First-principles data

| Formula | Space group | Method | Result | experiment |
|---|---|---|---|---|
| Na2TiGeO5 | P4/nmm | DFT-HSE06 | calculated Eg (direct) 5.56 eV; volumetric mass density 3.59 g/cm^3; energy relative to competing phases -19 meV per atom | density = 3.56 g/cm³ (single crystal, X-ray density, X-ray diffraction) |
| SrCrF4 | I4/mcm | DFT-HSE06 | calculated Eg (direct) 4.92 eV; volumetric mass density 4.02 g/cm^3; energy relative to competing phases -25 meV per atom | SrCrF4 (I-4c2): density = 4.07 g/cm³ (X-ray density, X-ray diffraction) |
| RbScO2 | R-3m | DFT-HSE06 | calculated Eg (direct) 5.33 eV; calculated E_gap with SO coupling 4.92 eV | - |
| pyrochlore Sc2Si2O7 | Fd-3m | DFT-HSE06 | calculated Eg (direct) 5.78 eV | - |